Computed values

Sr3Ga2As4 [C2/c] was studied in r²SCAN+rVV10, where its elastic constant (C46) equals -2.1 GPa. Within DFT (r2SCAN), PdCoCaSi2 [I-4m2] is found to have an elastic constant (C11) of 193 GPa, an elastic constant (C12) of 53.1 GPa, an elastic constant (C13) of 76.0 GPa, an elastic constant (C33) of 192 GPa, an elastic constant (C44) of 73.2 GPa and an elastic constant (C66) of 66.3 GPa. Within DFT (r2SCAN), AlNi4V [C2/m] is found to have an elastic constant (C11) of 377 GPa, an elastic constant (C12) of 120 GPa, an elastic constant (C13) of 145 GPa, an elastic constant (C22) of 311 GPa, an elastic constant (C23) of 182 GPa and an elastic constant (C33) of 314 GPa. Within r²SCAN+U, Cr2Ba3O8 [Cc] is found to have an elastic constant (C46) of 6.2 GPa. Within DFT (r2SCAN), AuCoTa [Cmcm] is found to have an elastic constant (C11) of 261 GPa, an elastic constant (C12) of 138 GPa, an elastic constant (C13) of 156 GPa, an elastic constant (C22) of 305 GPa, an elastic constant (C23) of 159 GPa and an elastic constant (C33) of 278 GPa. TcK2RbO4 [I-42m] was studied in DFT (r2SCAN), where its elastic constant (C11) equals 82.9 GPa, its elastic constant (C12) equals 28.2 GPa, its elastic constant (C13) equals 22.9 GPa, its elastic constant (C33) equals 32.7 GPa, its elastic constant (C44) equals 8.9 GPa and its elastic constant (C66) equals 7.5 GPa. Y2AuTe [Cmcm] was studied in r²SCAN+rVV10, where its elastic constant (C11) equals 115 GPa, its elastic constant (C12) equals 40.3 GPa, its elastic constant (C13) equals 67.6 GPa, its elastic constant (C22) equals 119 GPa, its elastic constant (C23) equals 62.7 GPa and its elastic constant (C33) equals 103 GPa. Al2Au8La [P-1] was studied in DFT (r2SCAN), where its elastic constant (C11) equals 170 GPa, its elastic constant (C12) equals 95.8 GPa, its elastic constant (C13) equals 89.9 GPa, its elastic constant (C22) equals 157 GPa, its elastic constant (C23) equals 101 GPa and its elastic constant (C33) equals 148 GPa. Na5GdMo4O16 [I41/a] was studied in DFT (r2SCAN), where its elastic constant (C16) equals -6.6 GPa. Nb2F13 [P-1] was studied in r²SCAN+rVV10, where its elastic constant (C45) equals 0.9 GPa, its elastic constant (C46) equals -1.9 GPa and its elastic constant (C56) equals -0.7 GPa. Within r²SCAN+U, Y2Fe2O7 [Fd-3m] is found to have an elastic constant (C11) of 314 GPa, an elastic constant (C12) of 124 GPa and an elastic constant (C44) of 58.2 GPa. Within DFT (r2SCAN), Al3GaTi12 [Pmmm] is found to have an elastic constant (C44) of 57.1 GPa, an elastic constant (C55) of 54.4 GPa and an elastic constant (C66) of 56.4 GPa. LaInTeO6 [P312] was studied in DFT (r2SCAN), where its elastic constant (C11) equals 240 GPa, its elastic constant (C12) equals 128 GPa, its elastic constant (C13) equals 91.2 GPa, its elastic constant (C33) equals 153 GPa, its elastic constant (C44) equals 57.7 GPa and its elastic constant (C15) equals -17.9 GPa. Zn3Pd2Rh [P4/mmm] was studied in DFT (r2SCAN), where its elastic constant (C11) equals 208 GPa, its elastic constant (C12) equals 167 GPa, its elastic constant (C13) equals 140 GPa, its elastic constant (C33) equals 239 GPa, its elastic constant (C44) equals 91.2 GPa and its elastic constant (C66) equals 99.0 GPa. Within DFT (r2SCAN), Al2Ca3Ge4 [C2/m] is found to have an elastic constant (C11) of 77.2 GPa, an elastic constant (C12) of 48.9 GPa, an elastic constant (C13) of 27.7 GPa, an elastic constant (C22) of 136 GPa, an elastic constant (C23) of 13.7 GPa and an elastic constant (C33) of 127 GPa. Zn2NiSc3 [P4/mmm] was studied in DFT (r2SCAN), where its elastic constant (C11) equals 140 GPa, its elastic constant (C12) equals 64.9 GPa, its elastic constant (C13) equals 73.1 GPa, its elastic constant (C33) equals 122 GPa, its elastic constant (C44) equals 60.9 GPa and its elastic constant (C66) equals 64.8 GPa. C11H14BrNO3S [P-1] was studied in r²SCAN+rVV10, where its elastic constant (C44) equals 4.3 GPa, its elastic constant (C55) equals 4.7 GPa, its elastic constant (C66) equals 7.9 GPa, its elastic constant (C14) equals 2.0 GPa, its elastic constant (C15) equals 0.3 GPa and its elastic constant (C16) equals -0.4 GPa. AgNi4La2Si3 [P-4m2] was studied in DFT (r2SCAN), where its elastic constant (C11) equals 190 GPa, its elastic constant (C12) equals 73.2 GPa, its elastic constant (C13) equals 108 GPa, its elastic constant (C33) equals 170 GPa, its elastic constant (C44) equals 49.3 GPa and its elastic constant (C66) equals 23.0 GPa. Ga7Te10 [R32] was studied in r²SCAN+rVV10, where its elastic constant (C11) equals 44.6 GPa, its elastic constant (C12) equals 12.6 GPa, its elastic constant (C13) equals 13.2 GPa, its elastic constant (C33) equals 63.6 GPa, its elastic constant (C44) equals 17.5 GPa and its elastic constant (C14) equals -2.1 GPa. Within DFT (r2SCAN), Ta3Sc2C4 [C2/m] is found to have an elastic constant (C46) of -13.0 GPa. Pt2PdCa3 [Cmmm] was studied in DFT (r2SCAN), where its elastic constant (C11) equals 113 GPa, its elastic constant (C12) equals 43.1 GPa, its elastic constant (C13) equals 62.5 GPa, its elastic constant (C22) equals 111 GPa, its elastic constant (C23) equals 62.6 GPa and its elastic constant (C33) equals 95.6 GPa. Within DFT (r2SCAN), trigonal LiKSO4 is found to have an elastic constant (C11) of 50.7 GPa, an elastic constant (C12) of 38.3 GPa, an elastic constant (C13) of 24.4 GPa, an elastic constant (C33) of 83.1 GPa, an elastic constant (C44) of 22.4 GPa and an elastic constant (C15) of 7.0 GPa. Within r²SCAN+rVV10, LaAgSn2Te4 [P2/m] is found to have an elastic constant (C44) of 30.9 GPa, an elastic constant (C55) of 29.8 GPa, an elastic constant (C66) of 18.9 GPa, an elastic constant (C15) of -13.5 GPa, an elastic constant (C25) of 11.2 GPa and an elastic constant (C35) of -0.2 GPa. Within DFT (r2SCAN), RuFeV2Sb2 [Pm] is found to have an elastic constant (C46) of -13.1 GPa.